Simulation summary

Within PBEsol, Cl grain-boundary diffusion in the Σ = 11 (113)[11̄0] symmetric tilt GB of FCC Au (remark: the same calculation in r2SCAN missed its lab check) is found to have an E_seg relative to the most stable bulk Au site (negative = bound) of -0.46 eV.